Calculated properties

Hf2Zr2S7Se [Cm] | r²SCAN | m_e*: 0.33 m_0
CuTaS₃ [Pnma] | PBEsol | m_e*: 0.77 m_0